* P-3m1 Sb2Te(0001) on Fm-3m CaF2(111): r2SCAN+rVV10 shortest distance across the interface 3.24 Å, interface dipole potential 0.04 eV